Calculated properties

r2SCAN run on InGaZnO4 (R3m) with Zr on 11.1% of the Ga sites (1.4×10²¹ cm⁻³), crystal with Ga and Zn in separate layers, periodic array of neutral dopants, at the undoped r2SCAN lattice, no spin-orbit coupling (remark: the same calculation in HSE06 missed its lab check) finished: rise of the absorption edge (undoped host with as many electrons in rigid bands) = 1.350 eV, optical effective mass (undoped host with as many electrons in rigid bands) = 0.467 m_e, unscreened plasma energy (undoped host with as many electrons in rigid bands) = 2.01 eV
r2SCAN run on heavily doped InP (F-43m) with 3.12% substitution of P by Si ([Si] = 6.1×10²⁰ cm⁻³), ordered neutral dopants, r2SCAN+rVV10 lattice parameters of the pristine host, spin-orbit coupling neglected (remark: the same calculation in HSE06 missed its lab check) finished: rise of the absorption edge (undoped host with as many holes in rigid bands) = 0.324 eV, optical effective mass (undoped host with as many holes in rigid bands) = 0.512 m_e, unscreened plasma energy (undoped host with as many holes in rigid bands) = 1.28 eV
LAK on r2SCAN geometries run on heavily doped GaAs (F-43m) with 3.7% substitution of Ga by Sn ([Sn] = 8.1×10²⁰ cm⁻³), periodically repeated neutral dopants, lattice constants fixed at the undoped r2SCAN values, no SOC (remark: the same calculation in HSE06 missed its lab check) finished: rise of the absorption edge (undoped host with as many electrons in rigid bands) = 0.661 eV, optical effective mass (undoped host with as many electrons in rigid bands) = 0.217 m_e, unscreened plasma energy (undoped host with as many electrons in rigid bands) = 2.27 eV
r2SCAN run on Cl-doped In2O3 (Ia-3, 4.17% of O sites substituted, 1.9×10²¹ cm⁻³), periodically repeated neutral dopants, lattice constants fixed at the undoped r2SCAN values, no SOC (remark: the same calculation in HSE06 missed its lab check) finished: rise of the absorption edge (undoped host with as many electrons in rigid bands) = 1.716 eV, optical effective mass (undoped host with as many electrons in rigid bands) = 0.463 m_e, unscreened plasma energy (undoped host with as many electrons in rigid bands) = 2.38 eV
TASK on r2SCAN geometries run on InGaZnO4:Ce (R3m, 25% substitution on the In site, [Ce] = 3.1×10²¹ cm⁻³), layered Ga/Zn ordering, periodically repeated neutral impurities, r2SCAN lattice of the pure host crystal, spin-orbit coupling not included (remark: the same calculation in HSE06 missed its lab check; dopant states pin the Fermi level, so the carrier count is an estimate) finished: rise of the absorption edge (undoped host with as many electrons in rigid bands) = 0.666 eV, optical effective mass (undoped host with as many electrons in rigid bands) = 0.361 m_e, unscreened plasma energy (undoped host with as many electrons in rigid bands) = 1.28 eV
TASK on r2SCAN geometries run on ZnO (P63mc) with Mo on 2.78% of the Zn sites (1.2×10²¹ cm⁻³), periodic array of neutral dopants, at the undoped r2SCAN lattice, site symmetry 3m, no spin-orbit coupling (remark: the same calculation in HSE06 missed its lab check; dopant states pin the Fermi level, so the carrier count is an estimate) finished: rise of the absorption edge (undoped host with as many electrons in rigid bands) = 1.694 eV, optical effective mass (undoped host with as many electrons in rigid bands) = 0.522 m_e, unscreened plasma energy (undoped host with as many electrons in rigid bands) = 2.30 eV
LAK on r2SCAN geometries run on InAs (space group F-43m) doped with C to 1.1×10²¹ cm⁻³ (6.25% substitution of As), ordered neutral dopants, r2SCAN+rVV10 lattice parameters of the pristine host, spin-orbit coupling neglected (remark: the same calculation in HSE06 missed its lab check) finished: rise of the absorption edge = 0.329 eV, optical effective mass of the holes = 0.541 m_e, unscreened plasma energy = 1.68 eV
LAK on r2SCAN geometries run on β-Ga2O3 (C2/m) with Hf on 1.67% of the Ga sites (6.3×10²⁰ cm⁻³), periodic array of neutral dopants, site beside 6 O, at the undoped r2SCAN lattice, no spin-orbit coupling (remark: the same calculation in HSE06 missed its lab check) finished: rise of the absorption edge (undoped host with as many electrons in rigid bands) = 0.828 eV, optical effective mass (undoped host with as many electrons in rigid bands) = 0.393 m_e, unscreened plasma energy (undoped host with as many electrons in rigid bands) = 1.49 eV
LAK on r2SCAN geometries run on heavily doped InAs (F-43m) with 1.56% substitution of In by Be ([Be] = 2.8×10²⁰ cm⁻³), ordered neutral dopants, r2SCAN+rVV10 lattice parameters of the pristine host, spin-orbit coupling neglected (remark: the same calculation in HSE06 missed its lab check) finished: rise of the absorption edge (undoped host with as many holes in rigid bands) = 0.239 eV, optical effective mass (undoped host with as many holes in rigid bands) = 0.482 m_e, unscreened plasma energy (undoped host with as many holes in rigid bands) = 0.891 eV
r2SCAN run on Mg-doped GaN (P63mc, 1.39% of Ga sites substituted, 6.1×10²⁰ cm⁻³), periodically repeated neutral dopants, lattice constants fixed at the undoped r2SCAN values, no SOC (remark: the same calculation in HSE06 missed its lab check) finished: rise of the absorption edge (undoped host with as many holes in rigid bands) = 0.171 eV, optical effective mass (undoped host with as many holes in rigid bands) = 1.48 m_e, unscreened plasma energy (undoped host with as many holes in rigid bands) = 0.755 eV
TASK on r2SCAN geometries run on InAs (F-43m) with Ge on 1.56% of the As sites (2.8×10²⁰ cm⁻³), periodic array of neutral dopants, at the undoped r2SCAN+rVV10 lattice, no spin-orbit coupling (remark: the same calculation in HSE06 missed its lab check) finished: rise of the absorption edge = 0.196 eV, optical effective mass of the holes = 0.479 m_e, unscreened plasma energy = 0.894 eV
TASK on r2SCAN geometries run on heavily doped InP (F-43m) with 3.7% substitution of In by Mg ([Mg] = 7.3×10²⁰ cm⁻³), ordered neutral dopants, r2SCAN+rVV10 lattice parameters of the pristine host, spin-orbit coupling neglected (remark: the same calculation in HSE06 missed its lab check) finished: rise of the absorption edge (undoped host with as many holes in rigid bands) = 0.368 eV, optical effective mass (undoped host with as many holes in rigid bands) = 0.500 m_e, unscreened plasma energy (undoped host with as many holes in rigid bands) = 1.42 eV